DFT results

tetragonal ordered Cd0.5Zn0.5Te [I-42d], carriers: holes | full matrix elements in PBEsol, on HSE06's bands | hole mobility calculated with full matrix elements 130 cm²/Vs